Computed values

BaPaBr₆ [C2/m] was studied in HSE, where its theoretical smallest direct gap equals 3.23 eV.